First-principles data

Compound & System & Theory & Remark & per-molecule reaction energy ΔEr (from the uncoated surface and gaseous reactant, ΔEr < 0 favorable) [eV] \\
\hline
adsorbate-free AlN(10-10) & ordered monolayer of the carboxylic acid C13H10O2 (R-COOH → RCOO* + H*, R = biphenyl-4-yl, H* on a surface anion), 4.32 molecules per nm², 2 per cell & BEEF-vdW on rev-vdW-DF2 geometries & not checked against measurements & -4.35 \\